beta-ZnC₂O₄, point defect Ag(Zn), site fraction 1/4; HSE06+D3(BJ) (remark: doubtful: it includes the strain energy of another functional's geometry); energy of substitution 3.79 eV
ScIn₃S₆ [R3], point defect As(S) (site 2 of 2), site fraction 1/18; r²SCAN; energy of substitution 2.43 eV
NiZnAl₄ [Fddd], point defect Si(Al), site fraction 1/16; SevenNet-0 (machine-learned potential); energy of substitution 0.23 eV
YPd5Ga [P4/mmm], Al substituting for Ga, 1 in 4; r²SCAN; energy of substitution -0.38 eV
InGaPAs [P2], point defect Cd(In) (site 1 of 2), site fraction 1/6; HSE (remark: doubtful: it includes the strain energy of another functional's geometry); energy of substitution 1.28 eV
fct CoPt, point defect Mo(Pt), site fraction 1/16; DFT-LDA (remark: doubtful: it includes the strain energy of another functional's geometry); energy of substitution -0.04 eV
Mg₂Cd₅STe₆ [Cm], point defect Br(Te) (site 5 of 6), site fraction 1/12; r²SCAN; energy of substitution 0.56 eV
BaIn₄Ge₂ [P4₂/mnm], point defect As(Ge), site fraction 1/8; GGA-PBEsol (remark: doubtful); energy of substitution -0.25 eV
Ba₂RhBiN [P4/mmm], point defect B(N), site fraction 1/6; GGA-PBEsol (remark: doubtful: the cell isn't fully relaxed); energy of substitution 2.46 eV
VCo3 [Pm-3m], Cr substituting for V, 1 in 8; PET-OMat-S (machine-learned potential); energy of substitution 0.86 eV
In₆NP₅ [Pmm2], point defect Fe(In) (site 4 of 4), site fraction 1/12; SevenNet-0 (machine-learned potential); energy of substitution 0.37 eV
PdTe2 [P-3m1], Ca substituting for Pd, 1 in 9; HSE; energy of substitution -0.02 eV
Pd₂AgZn [Fm-3m], point defect Pt(Pd), site fraction 1/16; GGA-PBEsol; energy of substitution 0.19 eV
Nb₃B₂ [P4/mbm], point defect S(B), site fraction 1/12; TM (remark: doubtful: it includes the strain energy of another functional's geometry); energy of substitution 0.09 eV
PbSnSSe [P2/m], In substituting for Pb (next to 4 S and 2 Se), 1 in 8; HSE (remark: doubtful: the cells may differ in a second way, such as a distortion that only some of them made, so their differences needn't come from the stated change); energy of substitution 0.35 eV
WAlO₄ [C2/m], point defect Sc(W), site fraction 1/6; r²SCAN (remark: doubtful: it includes the strain energy of another functional's geometry); energy of substitution -2.80 eV
HfPt3S8 [C2/m], Bi substituting for Pt (site 2 of 2), 1 in 9; MACE-MPA-0+D3(BJ) (machine-learned potential); energy of substitution 0.51 eV
Hf5Co2Pt [Fmmm], Ag substituting for Pt, 1 in 4; GGA-PBEsol; energy of substitution 2.31 eV
Nb₂AlC MAX phase [P6₃/mmc], point defect Be(Al), site fraction 1/8; HSE; energy of substitution 1.37 eV
MnFe5Ge3 [P-31m], Ti substituting for Mn (8-fold site), 1 in 4; GGA-PBEsol (remark: doubtful); energy of substitution -0.45 eV
V₂MoAu [P4/mmm], point defect Hg(Au), site fraction 1/8; HSE; energy of substitution 0.51 eV
Sc2CdSe4 [I41/amd], Ti substituting for Sc, 1 in 8; GGA-PBEsol; energy of substitution 1.67 eV
Ti₈Co₂PdSb₄ [C2], point defect Hf(Ti), site fraction 1/16; HSE (remark: doubtful: it includes the strain energy of another functional's geometry); energy of substitution 0.07 eV
Rb2MnF5 [P4/mmm], Co substituting for Mn, 1 in 4; GGA-PBEsol; energy of substitution 2.60 eV